At the r2SCAN+D3(BJ) level, C2H6Mg (space group P21/c, No. 14) (remark: doubtful) shows a hole mass (harmonic mean over directions) of 2.201 m_e.
At the r2SCAN level, Mg6S3Se2Te (space group R3m, No. 160) shows a hole mass (harmonic mean over directions) of 0.496 m_e.
At the optB88-vdW level, Hf2SnSiO8 (space group P2/m) shows a hole mass (harmonic mean over directions) of 1.911 m_e.
According to rSCAN, tin sulfide (SnS) (space group P21/m, No. 11) (+2% (001) biaxial strain) has a hole mass (harmonic mean over directions) of 0.202 m_e. In the lab, unstrained SnS (orthorhombic, Pnma) shows a hole mass of 0.95 m_e (density-of-states).
According to r2SCAN, tungsten molybdenum selenide (WMo2Se6) (space group P-6m2, No. 187) (+3% equibiaxial strain in (0001), other strain components zero) has a hole mass (harmonic mean over directions) of 0.945 m_e.
At the r2SCAN level, layered perovskite Nb2O7Sr2 (space group Cmc21, No. 36) (uniaxially strained by -0.8% along [001]) shows a hole mass (harmonic mean over directions) of 1.952 m_e, an energy relative to the unstrained cell of 0.490 meV/atom and a uniaxial stress, positive in tension of -1.212 GPa.
According to rVV10, C10F8 (space group P21/c, No. 14) (pressure: 0.5 GPa) (remark: doubtful) has a hole mass (harmonic mean over directions) of 6.152 m_e.
At the PBEsol level, Sr2Ta2O7 (space group Cmc21) (+3% biaxial strain in the (001) plane, other dimensions held) (remark: doubtful) shows a hole mass (harmonic mean over directions) of 2.032 m_e.
According to LDA, barium gallium selenide (BaGa2Se4) (space group Cccm, No. 66) (+2.25% equibiaxial strain in (010), other strain components zero) has a hole mass (harmonic mean over directions) of 0.564 m_e.
According to WC, ordered Hg0.2Zn0.8Te (space group R3m, No. 160) (+2% [0001] uniaxial strain, lateral dimensions fixed) has a hole mass (harmonic mean over directions) of 0.150 m_e.
At the r2SCAN+D3(BJ) level, C2H2N6O4 (space group P21/c) (at 4 GPa) (remark: doubtful: two programs disagree under rVV10) shows a hole mass (harmonic mean over directions) of 5.001 m_e.
At the AK13 level, Na2ZnSnS4 (space group I-42m) (remark: doubtful) shows a hole mass (harmonic mean over directions) of 2.415 m_e.
According to HLE17, Cl2H5N (space group Imm2, No. 44) (under +1.8% shear between [010] and [001]) (remark: doubtful) has a hole mass (harmonic mean over directions) of 5.334 m_e.
At the rev-vdW-DF2 level, gallium sulfide (GaS) (space group R-3m, No. 166) (pressure: 4 GPa) shows a hole mass (harmonic mean over directions) of 0.325 m_e.
At the N12 level, TlCu2InCl6 (space group R-3) (remark: doubtful) shows a hole mass (harmonic mean over directions) of 5.634 m_e.
At the rev-vdW-DF2 level, hafnium tin platinum sulfide (HfSnPtS6) (space group P3m1, No. 156) (keeping the HfSnPtSe6 lattice) shows a hole mass (harmonic mean over directions) of 1.948 m_e.
At the PBEsol level, barium bismuth copper telluride (BaBiCuTe3) (space group Cmcm, No. 63) (remark: doubtful) shows a hole mass (harmonic mean over directions) of 0.612 m_e.
According to vdW-DF-cx, CTe2 (space group P42/mnm, No. 136) has a hole mass (harmonic mean over directions) of 0.405 m_e.
According to LDA, Cd2MgS2Se (space group Imm2, No. 44) has a hole mass (harmonic mean over directions) of 0.352 m_e.
At the r2SCAN level, AlGaS2Se (space group Cm, No. 8) shows a hole mass (harmonic mean over directions) of 0.817 m_e, a shear modulus (Hill average) of 23.75 GPa, a Young's modulus (Hill average) of 58.44 GPa, a Poisson's ratio (Hill average) of 0.230 and a longitudinal speed of sound in a polycrystal of 4.411 km/s.
According to r2SCAN, MgS6SeZn6 (space group R3m, No. 160) has a hole mass (harmonic mean over directions) of 0.470 m_e.
According to N12, barium tin oxide (Ba6SnO8) (space group Fm-3m, No. 225) (remark: doubtful) has a hole mass (harmonic mean over directions) of 1.172 m_e.
At the GLLB-SC level, hafnium oxide (HfO2) (space group Pbcn, No. 60) (+1.5% [001] uniaxial strain, lateral dimensions fixed) shows a hole mass (harmonic mean over directions) of 2.707 m_e.
According to GLLB-SC, Cl2HY (space group P63/mmc, No. 194) (+1% [1-100] uniaxial strain, lateral dimensions fixed) has a hole mass (harmonic mean over directions) of 3.384 m_e.
According to HSE06, C14H26PdO6 (space group P-1, No. 2) (remark: doubtful) has a hole mass (harmonic mean over directions) of 6.375 m_e.
According to TASK, hafnium platinum sulfide (HfPtS4) (space group P1, No. 1) (pressure: 3 GPa) has a hole mass (harmonic mean over directions) of 0.948 m_e.
At the r2SCAN level, barium lead manganese oxide (BaPbMnO4) (space group I4mm, No. 107) (remark: doubtful: the gap is so narrow that the bands may be inverted) shows a hole mass (harmonic mean over directions) of 0.794 m_e.
According to r2SCAN, Sb4Ta2O11 (space group P-1) (+1.5% biaxial strain in the (001) plane) has a hole mass (harmonic mean over directions) of 2.259 m_e, an energy relative to the unstrained cell of 2.649 meV/atom and a mean in-plane stress, positive in tension of 1.998 GPa.
At the MGGAC level, C3H9ClSi (space group P21/m, No. 11) (under +3.6% shear between [001] and [010]) (remark: doubtful) shows a hole mass (harmonic mean over directions) of 2.324 m_e.
At the LDA level, CdPb5S2Se4 (space group P1, No. 1) (keeping the CdHg5S2Se4 lattice) shows a hole mass (harmonic mean over directions) of 0.685 m_e.
At the WC level, cesium silver rhodium fluoride (Cs2AgRhF6) (space group Fm-3m, No. 225) (remark: doubtful) shows a hole mass (harmonic mean over directions) of 6.223 m_e.
According to r2SCAN, Ag2TaNbO6 (space group R3) has a hole mass (harmonic mean over directions) of 1.858 m_e.